formula  system  method  remark  result
Si dangling bond bonded to two O atoms and one Si atom near the interface between SiO2 and Si(001) in model 2  0.9 Å into the amorphous SiO2 from interface 1, E_F at the VBM of Si, vs. H2 molecules  DFT (r2SCAN)  one site in one model; a nearby site is lower; a lower state of another sort isn't counted; not checked against measurements  formation energy from the H-passivated site (charge 0) 1.42 eV; formation energy from the H-passivated site (charge -1) 2.47 eV
aq. reaction producing AsH3 + In(OH)3(H2O) from H2O + In(OH)2(AsH2)(H2O)  1 M undissociated species in pure water, implicit solvent only  DLPNO-CCSD(T)/CBS//B3LYP-D4 plus ωB97M-V/SMD solvation  checked against only a few measurements  Gibbs energy of reaction at 25 °C 39.5 kJ/mol